First-principles data

MoS2 (5 ML, AbA BcB AbA BaB AcA stacking), sites lettered from the bottom, anions in capitals; rev-vdW-DF2 with spin-orbit coupling (remark: not checked against measurements); valence band maximum relative to the vacuum above (at Γ): -5.569 eV; share of the valence band maximum on layer 1 from the bottom: 9 %; share of the valence band maximum on layer 2 from the bottom: 37 %; share of the valence band maximum on layer 3 from the bottom: 33 %; share of the valence band maximum on layer 4 from the bottom: 16 %; share of the valence band maximum on layer 5 from the bottom: 4 %